First-principles data

- Ba2CdTe2F2 (No. 115): DFT (PBEsol) ΔEf -2.31 eV atom⁻¹
- HfZr5Al3N3 (No. 8): r2SCAN meta-GGA ΔEf -1.18 eV atom⁻¹
- MgLu2N (P63/mmc): r2SCAN meta-GGA ΔEf -0.94 eV atom⁻¹
- In3SbP3As (No. 38): GAM (remark: doubtful: it relaxed to a cell whose proportions differ from the given one's by over 8%) ΔEf 0.10 eV atom⁻¹